Q: What does r2SCAN+rVV10 give for LiAgHgI4 (I-4)?
A: The hole mass (in the ab plane) is 1.1 m_e and the hole mass (along c) is 1.2 m_e.